First-principles data

With r²SCAN+rVV10, we obtain for SrCaZn2Bi4 (I4mm) a mean interband ε2 from 800 to 2500 nm of 9.9. Calculations on the Ti-Nb-Sn compound Ti₂Nb₃Sn₂ (C2/m, #12) with r2SCAN meta-GGA yield a mean interband ε2 from 800 to 2500 nm of 43. Calculations on the yttrium gallium silicide Y₃GaSi₃ (Imm2, #44) with r2SCAN meta-GGA yield a mean interband ε2 from 800 to 2500 nm of 25. Calculations on Ag₂GeSbTe₄ (P2/m, #10) with r²SCAN+rVV10 yield a mean interband ε2 from 800 to 2500 nm of 16. Calculations on the Ni-Ru-Ir compound Ni₂Ru₂Ir (P2₁/m, #11) with r2SCAN meta-GGA yield a mean interband ε2 from 800 to 2500 nm of 92. Calculations on the Zr-Cu-Ga compound Zr₂CuGa₃ (P6₃/mmc, #194) with r2SCAN meta-GGA yield a mean interband ε2 from 800 to 2500 nm of 34. With r2SCAN meta-GGA, we obtain for the calcium manganese nickel arsenide CaMnNiAs₂ (I4̄m2, #119) a mean interband ε2 from 800 to 2500 nm of 21. With r2SCAN meta-GGA, we obtain for the Pd-Au-Bi compound Pd₆AuBi (P4/mmm, #123) a mean interband ε2 from 800 to 2500 nm of 52. With r2SCAN meta-GGA, we obtain for the Cu-Au-Ga compound Cu₃Au₄Ga₂ (C2/m, #12) a mean interband ε2 from 800 to 2500 nm of 27. With r2SCAN meta-GGA, we obtain for Ti₄SiC₂Sb (P6̄m2, #187) a mean interband ε2 from 800 to 2500 nm of 31. With r2SCAN meta-GGA, we obtain for La2Co (Pnma) a mean interband ε2 from 800 to 2500 nm of 30. Calculations on La2NiPdSb2 (P-6m2) with r2SCAN meta-GGA yield a mean interband ε2 from 800 to 2500 nm of 16. Calculations on the Ta-Ni-Ru-Pt compound TaNiRuPt (Pmmm, #47) with r2SCAN meta-GGA yield a mean interband ε2 from 800 to 2500 nm of 31. With r2SCAN meta-GGA, we obtain for the V-Mn-Ni compound VMnNi₂ (P4/mmm, #123) a mean interband ε2 from 800 to 2500 nm of 30. Calculations on the thulium iridium boride TmIr₃B₂ (P6/mmm, #191) with r2SCAN meta-GGA yield a mean interband ε2 from 800 to 2500 nm of 31. Calculations on NdSb (P4/mmm) with r²SCAN+rVV10 yield a mean interband ε2 from 800 to 2500 nm of 24.